DFT results

Task: estimate the r2SCAN+D3(BJ) result for the (10-10) surface of Pd5Zn in P-62m (8.2 Å film).
Answer: density of states within about 0.2 eV of the Fermi level 1.533 states/eV per atom

Q: What does r2SCAN+SOC give for the (10-10) surface of Al₂Rh in P-62m, #189 (film thickness 6.1 Å)?
A: The density of states within about 0.2 eV of the Fermi level is 0.419 states/eV per atom.

Q: What does mBEEF give for a thin film exposing the (100) face of ZrPdSb₂ (film thickness ~8 Å, plane indexed on the ordered lattice, As replacing the outermost Sb atoms) (remark: doubtful)?
A: The density of states within about 0.2 eV of the Fermi level is 0.655 states/eV per atom.

Task: estimate the DFT (PBEsol) result for ZnRh₂Y₂ in C2/c, #15.
Answer: density of states within about 0.2 eV of the Fermi level 0.529 states/eV per atom

Task: estimate the hybrid DFT (HSE06) result for the (10-10) surface of SnMn₃ in P6₃/mmc, #194 (film thickness 13.9 Å).
Answer: density of states within about 0.2 eV of the Fermi level 0.468 states/eV per atom, spin polarisation near the Fermi level -37.18 % and largest spin moment on one atom 3.852 μB

Q: What does r2SCAN+SOC give for the (010) surface of Sn₃Pd₂RhYLa₂ in Amm2, #38 (film thickness 6.5 Å)?
A: The density of states within about 0.2 eV of the Fermi level is 0.674 states/eV per atom.

Task: estimate the DFT-LDA result for the (10-11) surface of CaMg3 in P63/mmc (11.8 Å film).
Answer: density of states within about 0.2 eV of the Fermi level 0.681 states/eV per atom

Task: estimate the hybrid DFT (HSE06) result for the (010) surface of Sr4Cu2Al3 in C2/m (4.0 Å film).
Answer: density of states within about 0.2 eV of the Fermi level 0.653 states/eV per atom

Task: estimate the r2SCAN+D3(BJ) result for the (11-20) surface of aluminum diboride (AlB₂) in P6/mmm, #191 (film thickness 4.5 Å).
Answer: density of states within about 0.2 eV of the Fermi level 0.298 states/eV per atom

Task: estimate the hybrid DFT (HSE06) result for a thin film exposing the (110) face of Cr₃V₅ (around 8 Å in thickness).
Answer: density of states within about 0.2 eV of the Fermi level 0.672 states/eV per atom

Q: What does DFT (PBEsol) give for SnNi₂Sb in P-6m2, #187?
A: The density of states within about 0.2 eV of the Fermi level is 0.493 states/eV per atom, the mean Fermi velocity is 6.556 10⁵ m/s, the shear modulus (Hill average) is 58.71 GPa, the Young's modulus (Hill average) is 153.4 GPa, the elastic constant C11 is 192.4 GPa and the elastic constant C12 is 108.4 GPa.

Q: What does DFT (PBEsol) give for PdSr₂Ge₂ in C2/m, #12?
A: The density of states within about 0.2 eV of the Fermi level is 0.543 states/eV per atom, the shear modulus (Hill average) is 24.72 GPa, the Young's modulus (Hill average) is 63.56 GPa, the Poisson's ratio (Hill average) is 0.285, the longitudinal speed of sound in a polycrystal is 3.820 km/s and the transverse speed of sound in a polycrystal is 2.093 km/s.

Task: estimate the DFT-LDA result for the (110) surface of MgSc2Fe in P4/mmm (11.0 Å film).
Answer: density of states within about 0.2 eV of the Fermi level 1.091 states/eV per atom

Task: estimate the DFT (PBEsol) result for the (110) surface of In₄NiCa in Cmcm, #63 (film thickness 8.5 Å).
Answer: density of states within about 0.2 eV of the Fermi level 0.627 states/eV per atom

Q: What does hybrid DFT (HSE06) give for MoIr8 in I4/mmm?
A: The density of states within about 0.2 eV of the Fermi level is 0.581 states/eV per atom.

Task: estimate the DFT (PBEsol) result for the (100) surface of Al₂Cu₂Ca in I4/mmm, #139 (film thickness 4.1 Å) (remark: doubtful).
Answer: density of states within about 0.2 eV of the Fermi level 0.616 states/eV per atom

Task: estimate the DFT (r2SCAN) result for Ru4RhNi in P3m1.
Answer: density of states within about 0.2 eV of the Fermi level 0.986 states/eV per atom

Task: estimate the DFT (PBEsol) result for the (100) surface of FeTlSe₂ in C2/m, #12 (film thickness 5.1 Å).
Answer: density of states within about 0.2 eV of the Fermi level 0.680 states/eV per atom, spin polarisation near the Fermi level -22.22 % and largest spin moment on one atom 0.588 μB

Q: What does DFT (PBEsol) give for the (11-20) surface of NiCoMo in P3m1, #156 (film thickness 5.2 Å)?
A: The density of states within about 0.2 eV of the Fermi level is 1.365 states/eV per atom, the spin polarisation near the Fermi level is -32.94 % and the largest spin moment on one atom is 1.393 μB.

Task: estimate the optB88-vdW result for the (001) surface of Y₂Ge₃ in Immm, #71 (film thickness 8.3 Å).
Answer: density of states within about 0.2 eV of the Fermi level 0.583 states/eV per atom

Task: estimate the DFT (r2SCAN) result for the (110) surface of Ru₄NbTi₃ in P4/mmm, #123 (film thickness 6.5 Å).
Answer: density of states within about 0.2 eV of the Fermi level 0.714 states/eV per atom

Task: estimate the DFT (r2SCAN) result for a thin film exposing the (10-10) face of Ga₂VZr₆ (film thickness ~13 Å, plane indexed on the ordered lattice, Sn replacing the outermost Ga atoms).
Answer: density of states within about 0.2 eV of the Fermi level 1.096 states/eV per atom

Q: What does r2SCAN+SOC give for the (010) surface of Ag2AlTe3 in Cc (6.6 Å film)?
A: The density of states within about 0.2 eV of the Fermi level is 0.671 states/eV per atom.

Q: What does rVV10 give for the (001) surface of Ti₆CN₃ in P2₁/m, #11 (film thickness 8.3 Å)?
A: The density of states within about 0.2 eV of the Fermi level is 0.656 states/eV per atom.